{"formula": "amorphous InGaZnO4", "case": "Ga atom (bonded to 4 O; 3.44 Å from the defect) at an O vacancy holding two H (charge +2; as one H on metal and a hydroxyl; the missing O was bonded to 1 In, 1 Ga and 1 Zn; nearest metals Ga at 1.8 Å, In at 2.4 Å, Zn at 2.5 Å, Zn at 3.0 Å and Ga at 3.6 Å)", "xc": "LAK on r2SCAN geometries", "remark": "such values missed their lab check; a learned potential made the glass", "quadrupole interaction constant C_Q of the ⁷¹Ga nucleus [MHz]": -13.7}
{"formula": "amorphous oxide with a metal composition of In:Ga:Zn = 2:1:1", "case": "Ga atom (bonded to 5 O; 3.93 Å from the defect) at interstitial H (charge +1; as a hydroxyl; nearest metals Zn at 2.3 Å, Zn at 2.3 Å, In at 2.6 Å, Ga at 2.8 Å and In at 3.0 Å)", "xc": "LAK on r2SCAN geometries", "remark": "such values missed their lab check; a learned potential made the glass", "quadrupole interaction constant C_Q of the ⁷¹Ga nucleus [MHz]": 12.1}
{"formula": "amorphous In-Ga oxide (In:Ga = 2:1)", "case": "Ga atom (bonded to 6 O; 3.47 Å from the defect) at interstitial H (charge -1; as H on metal; nearest metals In at 1.9 Å, Ga at 2.4 Å, In at 2.6 Å, Ga at 2.9 Å and In at 3.0 Å)", "xc": "HSE06 on r2SCAN geometries", "remark": "such values missed their lab check; a learned potential made the glass; usually not the lowest form at this charge", "quadrupole interaction constant C_Q of the ⁷¹Ga nucleus [MHz]": 17.1}
{"formula": "amorphous Ga-Zn oxide (Ga:Zn = 5:1)", "case": "Ga atom (bonded to 4 O; 3.63 Å from the defect) at interstitial H (charge +1; as a hydroxyl; nearest metals Ga at 2.5 Å, Zn at 2.6 Å, Ga at 2.8 Å, Ga at 3.4 Å and Zn at 3.5 Å)", "xc": "r2SCAN", "remark": "such values missed their lab check; a learned potential made the glass; includes a lasting rearrangement of the glass", "quadrupole interaction constant C_Q of the ⁷¹Ga nucleus [MHz]": 28.4, "quadrupolar asymmetry": 0.57}
{"formula": "amorphous oxide with a metal composition of In:Ga:Zn = 3:1:2", "case": "Ga atom (bonded to 5 O at 1.82 to 2.12 Å), quenched structure 1, no defects", "xc": "r2SCAN", "remark": "such values missed their lab check; a learned potential made the glass", "quadrupole interaction constant C_Q of the ⁷¹Ga nucleus [MHz]": -17.7, "quadrupolar asymmetry": 0.86}
{"formula": "amorphous indium gallium oxide with an atomic In:Ga ratio of 1:2", "case": "Ga atom (bonded to 5 O; 3.75 Å from the defect) at an O vacancy (charge +2; the missing O was bonded to 1 In and 2 Ga; nearest metals Ga at 1.7 Å, Ga at 1.9 Å, In at 2.2 Å, In at 3.2 Å and Ga at 3.5 Å)", "xc": "LAK on r2SCAN geometries", "remark": "such values missed their lab check; a learned potential made the glass", "quadrupole interaction constant C_Q of the ⁷¹Ga nucleus [MHz]": 15.0}
{"formula": "amorphous oxide with a metal composition of In:Ga:Zn = 2:2:1", "case": "Ga atom (bonded to 4 O at 1.82 to 1.96 Å), quenched structure 5, no defects", "xc": "HSE06 on r2SCAN geometries", "remark": "such values missed their lab check; a learned potential made the glass", "quadrupole interaction constant C_Q of the ⁷¹Ga nucleus [MHz]": 15.6}
{"formula": "amorphous oxide with a metal composition of In:Ga:Zn = 2:3:1", "case": "Ga atom (bonded to 6 O; 3.35 Å from the defect) at interstitial H (charge -1; as H on metal; nearest metals In at 1.8 Å, In at 2.1 Å, Ga at 2.9 Å, In at 3.0 Å and Ga at 3.4 Å)", "xc": "LAK on r2SCAN geometries", "remark": "such values missed their lab check; a learned potential made the glass; usually not the lowest form at this charge", "quadrupole interaction constant C_Q of the ⁷¹Ga nucleus [MHz]": 9.5}